First-principles data

| compound | method | remark | result |
|---|---|---|---|
| Σ65 (810)[001] symmetric tilt grain boundary in fcc Al | DFT-r2SCAN | this method missed its lab check | grain boundary energy 0.589 J/m²; excess volume per area 0.30 Å |
| (103)[010] symmetric tilt grain boundary in WSi₂ with the C11b structure | DFT-PBEsol | not checked against measurements | grain boundary energy 0.827 J/m² |
| the asymmetric 60° grain boundary (3 1 -12)/(0 0 1) in D023 Al3Zr | DFT-PBEsol | not checked against measurements | grain boundary energy 1.11 J/m² |
| Ru (hcp) bicrystal with a (101̄5) symmetric tilt boundary, rotation axis [12̄10] | RPBE | the same calculation in r2SCAN missed its lab check | grain boundary energy 1.671 J/m² |
| Σ29 (520)[001] symmetric tilt grain boundary in fcc Rh | DFT-r2SCAN | this method missed its lab check | grain boundary energy 1.619 J/m²; excess volume per area 0.36 Å |
| the (32-52) twin boundary in hcp Zr | DFT-PBEsol | the same calculation in r2SCAN missed its lab check; a lower structure may exist; may depend on the cell's size | grain boundary energy 0.542 J/m² |
| symmetric tilt boundary on the (112̄7) plane of hcp titanium, rotation axis [11̄00] | DFT-r2SCAN | this method missed its lab check; a lower structure may exist; may depend on the cell's size | grain boundary energy 0.78 J/m²; excess volume per area 0.00 Å |
| (0 1 1̄)/(5̄ 8 3̄) asymmetric tilt grain boundary with a 38.2° misorientation about [111] in fcc Ir | RPBE | not checked against measurements | grain boundary energy 1.66 J/m² |
| Σ7 (111) twist grain boundary in fcc Cu | DFT-PBEsol | the same calculation in r2SCAN missed its lab check | grain boundary energy 0.423 J/m² |
| Σ25 (430)[001] symmetric tilt grain boundary in CsCl-type NiAl | DFT-PBEsol | not checked against measurements; may depend on the cell's size | grain boundary energy 0.994 J/m² |
| the Σ5 (310)[001] symmetric tilt grain boundary in rock-salt TiC | DFT-r2SCAN | not checked against measurements | grain boundary energy 2.71 J/m²; excess volume per area 0.51 Å |
| asymmetric 33.6° grain boundary (-2 -13 5)/(-3 -3 2) (Σ33) in bcc Mo | DFT-r2SCAN | not checked against measurements | grain boundary energy 2.08 J/m² |